First-principles data

the study of adsorption in BEEF-vdW (on RPBE's structures) predicts that a (110) slab of C15 HfZn2 in Fd-3m (slab: large) has a spread of the adsorption energy of Cl over BEEF-vdW's ensemble of 0.17 eV, a spread of the adsorption energy of OH over BEEF-vdW's ensemble of 0.26 eV and a spread of the adsorption energy of Cl less that of OH over BEEF-vdW's ensemble of 0.11 eV.

the study of adsorption in BEEF-vdW (on RPBE's structures) predicts that the (001) surface of Cu4Be in C2/m (slab: large) has a spread of the adsorption energy of Cl over BEEF-vdW's ensemble of 0.14 eV, a spread of the adsorption energy of OH over BEEF-vdW's ensemble of 0.19 eV and a spread of the adsorption energy of Cl less that of OH over BEEF-vdW's ensemble of 0.12 eV.